DFT results

According to DFT-r2SCAN, SrMnF6(11-20) surface (R-3m) (t_film = 10.7 Å) has an electron affinity of 6.02 eV.